Calculated properties

At the Stillinger-Weber (force field) level, ordered Cd0.25Zn0.75Te (#156) (+1% strain applied along the [0001] axis) shows a V/N of 29.8 Å³/atom.